First-principles data

SnPb2CGe2(100) slab (I-4m2), thickness t = 6.2 Å / r2SCAN+SOC / density of states within about 0.2 eV of the Fermi energy 0.290 states/eV per atom